- Cu₄Zn₃ (No. 148), Cd_{Zn}, 1 of 12 replaced: r2SCAN average DOS within approximately ±0.4 eV of the Fermi level 0.265 states/eV per atom
- BaSr₂Mg (No. 12): SCAN+rVV10 average DOS within approximately ±0.4 eV of the Fermi level 1.095 states/eV per atom
- GeSi₅C₅Sn (No. 143), vanadium-for-Si substitution (site 1 of 3), 1 of 15 replaced: LDA (remark: doubtful: it includes the strain energy of another functional's geometry) substitution energy 1.9 eV
- NbCo₂Cu(110) slab (No. 225), thickness t = 8.2 Å: HSE06 workfunction 4.5 eV
- tetragonal SrTiO3 (I4/mcm), Ta substituting for Sr, 1 in 8: PBEsol (remark: doubtful) substitution energy 5.6 eV
- Mg₃Y₃PdAgAl (No. 174): r2SCAN (remark: doubtful) average DOS within approximately ±0.4 eV of the Fermi level 0.694 states/eV per atom
- GeGa₂O₄ (No. 40), Sn_{Ga}, 1 of 12 replaced: r2SCAN M_tot per cell 1 μ_B, maximum site-projected spin moment 0.211 μ_B
- CuIn2Bi2 (C2/c), Cd substituting for In, 1 in 12: HSE06 substitution energy 0.1 eV